With r2SCAN+D3(BJ), we obtain for Ga on the Be site (GaBe) in cubic Be3Te4Zn [P-43m] (1/12 substitution) a substitution energy of 1.38 eV.

Calculations on Cr on the Mg site (Cr_Mg) in spinel MgO4V2 (1/4 substitution) with GGA-PBEsol (remark: not the ground state) yield a substitution energy of 3.37 eV.

With GGA-PBEsol, we obtain for Be substituting for Al in delafossite CuAlO2 [R-3m] (1 in 7) a substitution energy of 2.67 eV.

With HSE06+D3(BJ), we obtain for Zn substituting for In in InGa5S6 [P3m1] (1 in 4) (remark: doubtful: it includes the strain energy of another functional's geometry) a substitution energy of 0.93 eV.

With SOGGA11, we obtain for Pb on the In site (PbIn) in TlSe-type In0.5Ga0.5Te [I4/mcm] (1/8 substitution) (remark: doubtful: it relaxed to a cell whose proportions differ from the given one's by over 8%) a substitution energy of -0.14 eV.

With DFT-LDA, we obtain for Pb on the Ga site (PbGa) in hexagonal Al3Ga2SnSr5 [P-6m2] (1/6 substitution) (remark: doubtful: it includes the strain energy of another functional's geometry) a substitution energy of 0.01 eV.

Calculations on Cl substituting for S in Hf3SSe3Te2 [P3m1] (1 in 4) with vdW-DF-cx (remark: doubtful: it includes the strain energy of another functional's geometry) yield a substitution energy of 0.16 eV.

With mBEEF, we obtain for Au substituting for Pd in YPt5Pd2 [Pbam] (1 in 8) (remark: doubtful: it includes the strain energy of another functional's geometry) a substitution energy of 0.25 eV.

Calculations on Ag on the Ca site (AgCa) in sodalite-type Al6Ca4O13 (1/8 substitution) with r²SCAN yield a substitution energy of 7.58 eV.

With SG4, we obtain for Nb substituting for V in Ti3VC2N2 [P4/mmm] (1 in 4) (remark: doubtful: it includes the strain energy of another functional's geometry) a substitution energy of -0.30 eV.

Calculations on Cu on the Ti site (CuTi) in tetragonal CTi2 [I4_1/amd] (1/16 substitution) with PET-OMat-S (machine-learned potential) yield a substitution energy of 2.35 eV.

Calculations on a substitutional Cl dopant (ClC) (site 1 of 2) in 2H graphite (C) (1/48 substitution) with r2SCAN+rVV10 (remark: doubtful: the cell's symmetry or starting geometry may have kept it from a lower structure) yield a substitution energy of 10.05 eV.